First-principles data

YGeBi (Cmcm) / r2SCAN+rVV10 / states at the Fermi level per eV per atom of its element (Y 4d) 0.39 / states at the Fermi level per eV per atom of its element (Ge 4s) 0.016 / states at the Fermi level per eV per atom of its element (Ge 4p) 0.18 / states at the Fermi level per eV per atom of its element (Bi 6s) 0.043 / states at the Fermi level per eV per atom of its element (Bi 6p) 0.26